{"compound": "C11H12Cl4CuN2", "space_group": "C2/c, no. 15", "method": "HSE06", "theoretical band gap [eV]": 2.93}
{"compound": "NaTmMo2O8", "space_group": "I-4, no. 82", "method": "HSE06", "remark": "4f levels left out", "theoretical band gap [eV]": 4.55}
{"compound": "CaMg2In5", "space_group": "I4/mmm, no. 139", "method": "r²SCAN", "theoretical band gap [eV]": 0.00}
{"compound": "Cu2NiGeSe4", "space_group": "C2, no. 5", "method": "HSE06", "theoretical band gap [eV]": 0.77}
{"compound": "BaNb(BO3)2", "space_group": "R-3, no. 148", "method": "HSE06", "theoretical band gap [eV]": 1.79}
{"compound": "Sr3Pd2Zn4", "space_group": "C2/m, no. 12", "method": "r²SCAN", "theoretical band gap [eV]": 0.00}
{"compound": "MgZnO2", "space_group": "P3m1", "method": "HSE06", "theoretical band gap [eV]": 3.54, "measured": "Mg0.5Zn0.5O (alloy): band gap = 4.5 eV (film, metastable solid solution)"}
{"compound": "Zr5Si", "space_group": "Cmmm, no. 65", "method": "r²SCAN", "theoretical band gap [eV]": 0.00}
{"compound": "Ni4AgAl5", "space_group": "P4/mmm, no. 123", "method": "r²SCAN", "theoretical band gap [eV]": 0.00}
{"compound": "LaRhPtSn2", "space_group": "P4/nmm", "method": "HSE06", "theoretical band gap [eV]": 0.00}
{"compound": "CoRuRh2Ir4", "space_group": "P2/m, no. 10", "method": "r²SCAN", "theoretical band gap [eV]": 0.00}
{"compound": "VAt2Cl", "space_group": "Cmcm, no. 63", "method": "HSE06", "theoretical band gap [eV]": 0.78}
{"compound": "Ca2Zn3Al5", "space_group": "Ibam, no. 72", "method": "r²SCAN", "theoretical band gap [eV]": 0.00}
{"compound": "Cs2Tl12O7", "space_group": "P-3", "method": "r2SCAN+rVV10", "theoretical band gap [eV]": 1.49}
{"compound": "ZrCl", "space_group": "P-3m1", "method": "HSE06", "theoretical band gap [eV]": 0.00}
{"compound": "MnTi2O4", "space_group": "I41/a, no. 88", "method": "HSE06", "theoretical band gap [eV]": 1.55}
{"compound": "AgPtRhO4", "space_group": "Imma, no. 74", "method": "HSE06", "theoretical band gap [eV]": 2.23}
{"compound": "K2Ce2US6", "space_group": "C2/m, no. 12", "method": "HSE06", "theoretical band gap [eV]": 2.85}
{"compound": "Ba3Hf2O7", "space_group": "I4/mmm, no. 139", "method": "GW (G₀W₀@r2SCAN)", "theoretical band gap [eV]": 5.69}
{"compound": "Pr3Co11B4", "space_group": "P6/mmm, no. 191", "method": "r²SCAN", "remark": "4f levels left out", "theoretical band gap [eV]": 0.00}
{"compound": "Ba8AgO2", "space_group": "C2/c, no. 15", "method": "r2SCAN+rVV10", "theoretical band gap [eV]": 0.00}
{"compound": "Sr2InAlS5", "space_group": "Cmc21, no. 36", "method": "HSE06", "theoretical band gap [eV]": 3.02}
{"compound": "Ce3NpO8", "space_group": "R-3m, no. 166", "method": "HSE06", "theoretical band gap [eV]": 1.91}
{"compound": "HgPtTeO6", "space_group": "P-31c", "method": "HSE06", "theoretical band gap [eV]": 2.24}